Computed values

r2SCAN+rVV10 gives Hg3SO4 [P2/c] an E_f of -0.90 eV atom⁻¹. DFT (r2SCAN) gives YZnGe [P6_3/mmc] an RMS Fermi velocity vF,rms of 5.52 10⁵ m/s and a ratio of the second-smallest to the smallest plasma frequency of 1.6. DFT (PBEsol) gives YSn2 [I4_1/amd] a total magnetic moment per atom of 0.00 μB per atom. r2SCAN+rVV10 predicts that rubidium tribromide (RbBr3) [C2/m] has a total magnetic moment per atom of 0.00 μB per atom.